Formula	Space group	Functional	Atomic volume [Å3/atom]
Co2 Rh1 Ta1	No. 123	DFT-PBE	13